Calculated properties

| compound | case | theory | remark | distance from Mo to its nearest bonded O neighbour [Å] | maximum bond distance r$_{max}$(Mo–O) [Å] | smallest bond length d(Mo–Mo) [Å] | longest Mo–Mo bond [Å] | d(Mo–O_ads) [Å] |
|---|---|---|---|---|---|---|---|---|
| Mo(110) surface with a 1/2 ML (2×1) oxygen overlayer in threefold sites | surface Mo atom (bonded to 2 O and 10 Mo, and to O of the adsorbate; 1.1 Å below the adsorbate-free surface's top heavy atom) beside intact adsorbed tricarbonyl(2,3-dimethylbutadiene)ruthenium, θ = 0.89 nm⁻² | r2SCAN+rVV10 | at best metastable, as a reacted form is lower | 2.04 | 2.09 | 2.60 | 3.20 | 2.28 |